Simulation summary

compound  case  method  remark  result
amorphous HfO₂ surface with an OH density of 6.7 nm⁻²  reaction [C6H6O3P]* + HfCl4 → Cl* + [C6H6O3P]HfCl3* at a full inhibitor layer of phenylphosphonic acid (bound by PhPO3H2 + OH* → PC6H5O3* + H* + H2O; 3.3 per nm²), A = 1.19 nm² per cell  rev-vdW-DF2//r²SCAN+rVV10  not checked against measurements; in the adsorbed product the ligand only bridges to the surface; one patch of a glass that a learned potential made  ΔEr for forming the adsorbed products from the non-interacting reactants -1.10 eV
methylated amorphous SiO₂ with 2.8 × 10¹⁴ Si-CH₃/cm² and 1.4 × 10¹⁴ OH/cm² (SiOCH model)  reaction O-H* + Co(iPr-amd)2 → O-Co(iPr-amd)* + HiPr-amd (Co(iPr-amd)2 = bis(N,N'-diisopropylacetamidinato)cobalt), A = 1.45 nm² per cell  r²SCAN+rVV10  not checked against measurements; one patch of a glass that a learned potential made; the slab may have a lower form  ΔEr for forming the adsorbed products from the non-interacting reactants -1.65 eV; reaction energy from the separated reactants to the separated products -0.41 eV; E_des of the gaseous product 1.25 eV
clean Ru(0001)  reaction Ru(acac)2(CO)2 → Ru(acac)2(CO)* + CO* (Ru(acac)2(CO)2 = bis(acetylacetonato)dicarbonylruthenium) at a full inhibitor layer of bis(dimethylamino)dimethylsilane (bound by SiMe2(NMe2)2 → SiC6H17N2* + ½ H2; 1.9 per nm²), A = 1.57 nm² per cell  r²SCAN+rVV10  not checked against measurements; the inhibitors move aside, over an unknown barrier  ΔEr for forming the adsorbed products from the non-interacting reactants -0.71 eV
NH-terminated TiN(111) (a full NH monolayer on the sites of the next N layer)  reaction N-H* + Ru(dmbd)(CO)3 → N-Ru(CO)3(dmbd·H)* (Ru(dmbd)(CO)3 = tricarbonyl(2,3-dimethylbutadiene)ruthenium), A = 0.93 nm² per cell  rev-vdW-DF2//r²SCAN+rVV10  not checked against measurements; the path was followed in a higher electronic state  annealed-surface reaction energy, separated reactants to adsorbed products 0.81 eV
clean W(110)  reaction Al(iBu)3 → Al(iBu)2* + iBu* (Al(iBu)3 = triisobutylaluminium) at a full inhibitor layer of aniline (bound by aniline → C6H6N* + ½ H2; 2.7 per nm²), less one molecule per cell,, A = 1.48 nm² per cell  r²SCAN+rVV10  not checked against measurements  ΔEr for forming the adsorbed products from the non-interacting reactants -1.91 eV
bare Cu(111)  reaction Ru(PhEt)(Et-chd) → Ru(PhEt)* + Et-chd* (Ru(PhEt)(Et-chd) = (1-ethyl-1,4-cyclohexadiene)(ethylbenzene)ruthenium), 1.48 nm² cell  optB88-vdW//r²SCAN+rVV10  not checked against measurements  ΔEr for forming the adsorbed products from the non-interacting reactants -1.74 eV